Simulation summary

With GGA-PBEsol, we obtain for MgSnN2 (P3m1) (remark: doubtful) a Hill-averaged shear modulus G_H of 56.58 GPa, a Young's modulus (Voigt–Reuss–Hill average) of 147.1 GPa, an elastic stiffness constant C11 of 214.7 GPa, an elastic stiffness constant C12 of 95.94 GPa, an elastic stiffness constant C13 of 71.51 GPa and an elastic stiffness constant C33 of 200.0 GPa.

Calculations on TiPdSi2 (Pmn21) with MACE-MPA-0 (machine-learned potential) yield a Hill-averaged shear modulus G_H of 29.81 GPa, a Young's modulus (Voigt–Reuss–Hill average) of 83.53 GPa, a Poisson's ratio from the Hill-averaged bulk and shear moduli of 0.401, a longitudinal sound velocity v_l (polycrystalline) of 5.424 km s⁻¹, a transverse wave speed c_T in a polycrystalline solid of 2.203 km s⁻¹ and a Debye temperature from elastic wave velocities of 306.5 K.